Compound	Symmetry	Case	Method	Result
Ir	Fm-3m	randomly placed Nb atoms on Ir sites, 12.0 per 100 lattice sites	PBEsol	shortest Nb–Nb distance 2.73 Å; d_min(Nb–Ir) 2.62 Å; shortest Ir–Ir distance 2.65 Å
orthorhombic NiSi	#62	niobium atoms randomly occupying nickel lattice sites, concentration 6% on the nickel sublattice, 3.1 per 100 sites overall	PBEsol	shortest Nb–Nb distance 2.66 Å; d_min(Nb–Ni) 2.61 Å; d_min(Nb–Si) 2.43 Å; shortest Ni–Ni distance 2.49 Å; d_min(Ni–Si) 2.17 Å; shortest Si–Si distance 2.38 Å